Computed values

crystal & symmetry & functional & remark & result \\
\hline
FeBa$_{2}$SbO$_{6}$ & Fm$\bar{3}$m & DFT (PBEsol) & not the ground state & Hill shear modulus 82.79 GPa; Hill-averaged Young's modulus 210.0 GPa; single-crystal elastic constant C11 231.2 GPa; single-crystal elastic constant C12 111.1 GPa; single-crystal elastic constant C44 102.7 GPa; maximum spin magnetic moment on a single atom 3.872 μ_B \\
AuRaTeF & P4/nmm & HSE06 hybrid DFT & - & electron band mass 0.32 m_e \\